Simulation summary

We ran r2SCAN ΔSCF on an In atom (with a share of the trapped electrons; neighbours O at 2.15, 2.23 and 2.40 Å; nearest metal Zn at 2.63 Å; 3.1 Å from the defect) at interstitial H (charge -1; as a hydroxyl; nearest metals Zn at 2.4 Å, Zn at 2.5 Å, Zn at 2.6 Å, In at 3.1 Å and Ga at 3.3 Å) in low-density a-InGaZnO₄ model with ρ = 5.24 g·cm⁻³ (remark: not checked against measurements; a learned potential made the glass; metals trap two of the electrons, and in HSE06 such forms are almost never as stable as charge +1; includes a lasting rearrangement of the glass; without the cell's charged background, about 0.2 eV higher per unit of positive charge) and found that its E_B(In 3d) − ⟨E_B(In 3d, defect-free film)⟩ is -0.06 eV.